Within HSE06, rhombohedral ScTl$_{2}$InCl$_{6}$ (space group R3, #146) (-3% strain applied along the [1$\bar{1}$00] axis) is found to have a calculated band gap of 3.60 eV.